Calculated properties

CrB4 [Pnnm], (001) surface, 4.2 Å film by MACE-MPA-0 (machine-learned potential) => surface formation energy 2.92 J m⁻²
Ag1 K1 O2 [#47], neutral point defect V_Ag, 32-atom supercell by mTASK => cell spin magnetic moment 3 Bohr magnetons, largest atomic spin magnetic moment 0.688 Bohr magnetons
Al1 As8 Ga4 In3 [#8], neutral point defect V_In (site 2 of 3), 32-atom host supercell, chemical potentials taken from the elemental phases by HSE06 hybrid DFT (remark: doubtful: it includes the strain energy of another functional's geometry) => E_f 3.99 eV
Hf1 Te6 Ti2 [#162] by SCAN+rVV10 (remark: doubtful: it includes the strain energy of another functional's geometry) => formation enthalpy -0.78 eV/atom
Ga3 O2 Sc9 [#164], neutral point defect V_Ga (site 2 of 2), 28-atom supercell by r2SCAN meta-GGA (remark: doubtful: the cell, or its vacuum, may be too small for this result) => average outward movement of the atoms coordinating the defect site 0.024 Å, maximum host-atom displacement 0.792 Å
Ir3 La1 Mg3 Y2 [#38], (010)-oriented surface, slab thickness = 18.8 Å by r2SCAN meta-GGA => ⟨dNN⟩ 2.777 Å, geometric slab thickness excluding atomic radii 17.51 Å, minimum distance between any two atoms 2.656 Å
C2 Cu1 F6 O6 S2 [#2], sheet, thickness 1 layer by DFT-LDA => largest atomic spin magnetic moment 0.000 Bohr magnetons
In1 Mg2 Na1 Se4 [#121], (100)-oriented surface, slab thickness = 6.2 Å by HISS (remark: doubtful: it includes the strain energy of another functional's geometry) => surface formation energy 0.60 J m⁻²
Au1 Nb5 Pd4 [#123], (110)-oriented surface, slab thickness = 5.9 Å by DFT (PBEsol) => theoretical bandgap 0.00 eV
Ag1 Cs1 P1 Rb1 [#40] by DFT (PBEsol) => formation enthalpy -0.31 eV/atom
Ga4 S7 Sn1 [#7] by r2SCAN meta-GGA => formation enthalpy -0.78 eV/atom
Ba2 O6 Ti1 Zr1 [#225], neutral point defect Cu_i, 30-atom host supercell, chemical potentials taken from the elemental phases by HSE06 hybrid DFT (remark: doubtful: a missing or small moment may come from starting with too little spin, or none) => E_f 5.02 eV
Ag1 Br6 Cs2 Lu1 [#225], neutral point defect V_Cs, 30-atom supercell by DFT (PBEsol) => cell spin magnetic moment 0.947 Bohr magnetons, largest atomic spin magnetic moment 0.096 Bohr magnetons
Cd2 Mg3 S3 Se3 Zn1 [#8] by AM05 (remark: doubtful: it includes the strain energy of another functional's geometry) => formation enthalpy -0.94 eV/atom
Zr2AuAl2 [C2/m], Pd substituting for Au, 25% Pd by r²SCAN+SOC => electronic DOS in a window of about ±0.4 eV centered on the Fermi energy 0.600 states/eV per atom
S2 Te1 Zn3 [#156], (11-20)-oriented surface, slab thickness = 7.9 Å by HSE06 hybrid DFT => EA 3.25 eV
CsI2Br [Pnma], (010) surface, 13.1 Å film by HSE06 hybrid DFT => theoretical bandgap 3.00 eV
ordered CdS0.5Se0.5 [#115], point defect P_Se, 1/8 substitution by HSE06 hybrid DFT => theoretical highest occupied to lowest unoccupied eigenvalue gap 0.000 eV
MgHg4Te5 [Cm], neutral Te vacancy (site 2 of 5), 30-atom cell by HSE06 hybrid DFT => theoretical largest gap near EF 1.090 eV, theoretical highest occupied to lowest unoccupied eigenvalue gap 1.090 eV
La2 Ni3 Zn5 [#115], neutral point defect Ni_i, 30-atom host supercell, chemical potentials taken from the elemental phases by AM05 (remark: doubtful: it includes the strain energy of another functional's geometry) => E_f 0.03 eV
Sr2CuP2O8 [C2/m], neutral O vacancy (site 1 of 3), 26-atom cell by HSEsol (remark: not the ground state) => theoretical highest occupied to lowest unoccupied eigenvalue gap 2.060 eV, cell spin magnetic moment 2 Bohr magnetons, largest atomic spin magnetic moment 0.730 Bohr magnetons
PtCu2 [P-3m1] by PET-MAD-S 1.6 (machine-learned potential) => formation enthalpy -0.10 eV/atom
Al2 As2 In1 P1 [#156], neutral point defect As_In (next to 3 As and 1 P), 48-atom host supercell, chemical potentials taken from the elemental phases by HSE06 hybrid DFT (remark: doubtful: it includes the strain energy of another functional's geometry) => E_f 1.81 eV
ordered ZrSe1.5Te0.5 [#9], sheet, 2-layer by r²SCAN+D3(BJ) => cleavage energy 0.32 J m⁻²